Calculated properties

Compound & Case & Functional & Remark & Threshold energy for recoil ejection [eV] & Recoil threshold energy normalised by the frozen-atom removal energy \\
\hline
clean amorphous HfO$_2$ after addition of HCl at 0.8 nm⁻² & recoil ejection of Cl from the surface, kick along the outward normal to the Cl atom, which has 1 Cl-Hf bond to the surface and is outermost, 1.19 nm² cell at 0 K & r2SCAN molecular dynamics & not checked against measurements; it probably comes clear as an ion, and the cost of making it neutral is counted; a learned potential made the glass & 6.07 & 1.10 \\